Computed values

Crystal & Symmetry & Case & Functional & Remark & Result \\
\hline
Pb3Sn2S4Se & I4mm & (100) surface, 8.3 Å film & optB88-vdW & doubtful: the cells may differ in a second way, such as a distortion that only some of them made, so their differences needn't come from the stated change & electron affinity 3.47 eV \\
GeBiSbTe4 & C2/m & sheet, 1 layer & r²SCAN+rVV10 & - & conduction-band effective mass 0.11 mₑ \\
Co$_{2}$CuNi$_{2}$Ru$_{2}$ & #6 & - & SevenNet-0 (machine-learned potential) & - & B$_{0}$ 224 GPa \\
HgPb$_{3}$Sn$_{2}$Te$_{6}$ & #6 & gallium at the lead position (site 2 of 3), 1 of 6 replaced & r2SCAN meta-GGA & - & DOS within ~0.4 eV of E$_{F}$ 0.277 states/eV per atom \\
Ge$_{2}$SSe$_{3}$Y$_{6}$ & #2 & neutral yttrium vacancy (next to 2 Ge, 1 S and 3 Se), 36-site supercell & r2SCAN meta-GGA & - & DOS within ~0.4 eV of E$_{F}$ 0.239 states/eV per atom \\
BiSb$_{3}$Te$_{3}$ & #12 & selenium at the tellurium position (next to 3 Sb), 1 of 18 replaced & vdW-DF3-opt1 & - & substitution energy -0.12 eV \\
PtS$_{4}$Ti & #164 & rhodium at the platinum position, 1 of 6 replaced & HSE06+D3(BJ) & - & calculated HOMO-LUMO gap 0.000 eV \\
NbRuCo & P63/mmc & - & r2SCAN meta-GGA & - & unit-cell edge length a 4.216 Å; lattice constant c 5.307 Å; volumetric mass density 10.28 g/cm^3; avg. NN distance r$_{NN}$ 2.507 Å; minimum distance between any two atoms 2.434 Å \\
LaRhGe & I41md & (110) surface, 6.1 Å film & rev-vdW-DF2 & - & vacuum work function 2.61 eV \\
C$_{3}$NbTaTi$_{2}$ & #160 & - & PET-OMat-S (machine-learned potential) & - & ΔE$_{f}$ -0.71 eV per atom \\
PbZnTe2 & - & neutral Te vacancy (next to 3 Pb) in a sheet, 36-atom cell, from the pure elements & DFT (PBEsol) & - & E$_{form}$ 1.56 eV \\
HfSn2S6 & C2/m & sheet, 1 layer & r²SCAN+D3(BJ) & - & cleaving energy 0.29 J/m² \\
YAgCu & I4mm & - & LDA (VWN) & - & DOS within ~0.2 eV of E$_{F}$ 0.438 states/eV per atom; avg. Fermi velocity v$_{F}$ 5.577 10⁵ m/s \\
La2PtAl3 & R-3m & Zn substituting for Al, 1 in 12 & DFT (PBEsol) & - & substitution energy 0.36 eV \\
KRuO4 & I41/a & Sr substituting for K, 1 in 4 & HSE06 hybrid DFT & doubtful: it includes the strain energy of another functional's geometry & substitution energy -2.83 eV \\
Mn4Co5Cu3Al4 & P-43m & - & DFT (PBEsol) & - & calculated band gap 0.00 eV \\